{"formula": "a free-standing (010) film of 7 cation layers cut from β (C2/m) Ga2O3", "case": "indexed on a 12.2 × 3.0 × 5.8 Å cell, bare", "xc": "r²SCAN+rVV10", "remark": "not checked against measurements", "surface stress along the cell's 5.81 Å edge (positive if tensile) [N/m]": -0.16, "surface stress perpendicular to the cell's 5.81 Å edge (positive if tensile) [N/m]": 2.54, "magnitude of the shear surface stress along the cell's 5.81 Å edge [N/m]": 0.53}